Calculated properties

Task: estimate the HSE06 result for Ru_Zr (8-fold site) in Ge1 O8 Zr3 (space group I-42m) (1 in 6) (remark: doubtful).
Answer: calculated widest band gap in the vicinity of the Fermi level 2.410 eV

Q: What does HSE06 give for Sc_Ba (10-fold site) in tribarium silicate (space group I4/mcm) (1 in 12)?
A: The calculated widest band gap in the vicinity of the Fermi level is 3.668 eV, the calculated HOMO-LUMO energy gap ΔEHL is 1.288 eV, the total magnetization of the cell is 1 μ_B and the largest local spin magnetic moment μ_spin is 0.069 μ_B.

Q: What does HSE06 give for P_As in Ag2 Al1 As1 S4 (space group P1) (1 in 4) (remark: doubtful: the cells may differ in a second way, such as a distortion that only some of them made, so their differences needn't come from the stated change)?
A: The calculated widest band gap in the vicinity of the Fermi level is 2.118 eV and the calculated HOMO-LUMO energy gap ΔEHL is 2.118 eV.

Task: estimate the HSE06 result for orthorhombic calcium titanium oxide.
Answer: calculated widest band gap in the vicinity of the Fermi level 3.908 eV and calculated HOMO-LUMO energy gap ΔEHL 3.908 eV
In experiments on it, the band gap is 3.5 eV (perovskite, approximate).

Q: What does EV93 give for neutral Va_S (site 2 of 8) in Hg3 S8 Zn5 (space group Pm) (32-atom cell)?
A: The calculated widest band gap in the vicinity of the Fermi level is 1.393 eV and the calculated HOMO-LUMO energy gap ΔEHL is 1.393 eV.

Q: What does HISS give for neutral Va_Co in a sheet of Cl1 Co1 F1 (36-atom cell)?
A: The calculated widest band gap in the vicinity of the Fermi level is 1.379 eV, the total magnetization of the cell is 33 μ_B and the largest local spin magnetic moment μ_spin is 3.167 μ_B.

Q: What does TPSSh give for Cd3 Hg3 Se1 Te5 (space group Pmm2)?
A: The calculated widest band gap in the vicinity of the Fermi level is 0.511 eV and the calculated HOMO-LUMO energy gap ΔEHL is 0.511 eV.

Task: estimate the r²SCAN result for Cd substituting for Na in KNaSmTaO5 (space group P4/nmm) (1 in 4).
Answer: calculated widest band gap in the vicinity of the Fermi level 0.683 eV and calculated HOMO-LUMO energy gap ΔEHL 0.000 eV

Q: What does DD-PBE0 give for a neutral Zr-on-Hf antisite (site 3 of 3) in Hf3ZrO8 (space group Pm) (48-atom cell)?
A: The calculated widest band gap in the vicinity of the Fermi level is 4.919 eV and the calculated HOMO-LUMO energy gap ΔEHL is 4.919 eV.

Q: What does HSE06 give for B substituting for Ga (site 2 of 2) in InGa2P3 (space group P-4m2) (1 in 16)?
A: The calculated widest band gap in the vicinity of the Fermi level is 1.737 eV and the calculated HOMO-LUMO energy gap ΔEHL is 1.737 eV.

Task: estimate the DD-r2SCANH result for Ti substituting for Bi in Ba2BiInSe5 (space group Cmc21) (16.7% Ti).
Answer: calculated widest band gap in the vicinity of the Fermi level 1.812 eV, calculated HOMO-LUMO energy gap ΔEHL 1.812 eV, total magnetization of the cell 1 μ_B and largest local spin magnetic moment μ_spin 0.908 μ_B
Experiment gives undoped Ba2BiInSe5 (Cmc21) a band gap of 1.4 eV.

Task: estimate the LDA result for Se_S (site 2 of 3) in Ag1 La3 S7 Sn1 (space group P63) (1 in 14).
Answer: calculated widest band gap in the vicinity of the Fermi level 1.924 eV and calculated HOMO-LUMO energy gap ΔEHL 1.924 eV

Task: estimate the HSE06 result for Al substituting for Si in CaZrSi2O7 (space group C2) (1 in 6).
Answer: calculated widest band gap in the vicinity of the Fermi level 4.739 eV, calculated HOMO-LUMO energy gap ΔEHL 1.772 eV, total magnetization of the cell 1 μ_B and largest local spin magnetic moment μ_spin 0.670 μ_B

Task: estimate the DD-r2SCANH result for Br substituting for I (4-fold site) in CsYbI3 (space group Pnma) (1 in 24) (remark: 4f levels left out).
Answer: calculated widest band gap in the vicinity of the Fermi level 6.083 eV and calculated HOMO-LUMO energy gap ΔEHL 6.083 eV

Task: estimate the SCAN0 result for Bi2 Br2 Mg1 Mn1 S4 (space group C2/m) (remark: not the ground state).
Answer: calculated widest band gap in the vicinity of the Fermi level 3.193 eV, calculated HOMO-LUMO energy gap ΔEHL 3.193 eV and largest local spin magnetic moment μ_spin 4.553 μ_B

Task: estimate the HISS result for In3 S8 Ti1 Y3 (space group R-3m).
Answer: calculated widest band gap in the vicinity of the Fermi level 0.704 eV and calculated HOMO-LUMO energy gap ΔEHL 0.704 eV

Q: What does HSE06 give for neutral Rb_Fr in Bi1 F6 Fr2 Rb1 (space group Fm-3m) (40-atom cell)?
A: The calculated widest band gap in the vicinity of the Fermi level is 5.998 eV and the calculated HOMO-LUMO energy gap ΔEHL is 5.998 eV.

Task: estimate the r²SCAN result for Au_Cu (4-fold site) in Cu2 O5 Y2 (space group Pnma) (1 in 8).
Answer: calculated widest band gap in the vicinity of the Fermi level 2.096 eV and calculated HOMO-LUMO energy gap ΔEHL 0.046 eV

Q: What does MGGAC give for silver tetracyanoborate (space group P-43m)?
A: The calculated widest band gap in the vicinity of the Fermi level is 4.725 eV and the calculated HOMO-LUMO energy gap ΔEHL is 4.725 eV.

Task: estimate the rev-vdW-DF2 result for Te_At in At1 Br1 Ge1 (space group P3m1) (1 in 9).
Answer: calculated widest band gap in the vicinity of the Fermi level 1.677 eV and calculated HOMO-LUMO energy gap ΔEHL 0.000 eV

Q: What does r2SCAN+rVV10 give for neutral Va_Na in K3 Na1 Sn2 Zn2 (space group Pm) (32-atom cell) (remark: doubtful: the moment doesn't fit the electron count, so bands are partly filled on this k-mesh)?
A: The calculated widest band gap in the vicinity of the Fermi level is 0.253 eV and the calculated HOMO-LUMO energy gap ΔEHL is 0.000 eV.

Q: What does r²SCAN give for Sb_Pb (site 1 of 3) in Pb5 S2 Te3 (space group R-3m) (1 in 20)?
A: The calculated widest band gap in the vicinity of the Fermi level is 0.804 eV and the calculated HOMO-LUMO energy gap ΔEHL is 0.000 eV.

Q: What does PBEsol give for neutral O_i in La1 N2 O1 Ta1 (space group Pbcm) (40-atom cell)?
A: The calculated widest band gap in the vicinity of the Fermi level is 1.493 eV and the calculated HOMO-LUMO energy gap ΔEHL is 1.493 eV.
In the lab, undoped La1 N2 O1 Ta1 (phase not stated) shows an optical gap of 2.0 eV (powder, diffuse reflectance onset).

Task: estimate the GW (G0W0@r2SCAN) result for a neutral Se interstitial in MgIn2Se4 (space group Fd-3m) (28-atom cell).
Answer: calculated widest band gap in the vicinity of the Fermi level 1.088 eV and calculated HOMO-LUMO energy gap ΔEHL 1.088 eV